Within SevenNet-l3i5 (machine-learned potential), the Zr_i^{0} defect in K2ZrTaO6 (Fm-3m) (40-site supercell, all Δμ = 0 relative to the elemental phases) is found to have an energy of formation of -7.0 eV. The H_i^{0} defect in CoI3 (C2/m) (supercell of 32 atoms, under iodine-rich conditions) was studied in rVV10, where its energy of formation equals 0.9 eV.